Calculated properties

NbWCo4 (F-43m), -1.5% uniaxial strain along [001] by DFT (PBEsol) (remark: doubtful) -> largest on-site spin moment 0.000 μB
MnRh₂Ba₃O₉ (No. 194) by r2SCAN meta-GGA -> largest on-site spin moment 3.940 μB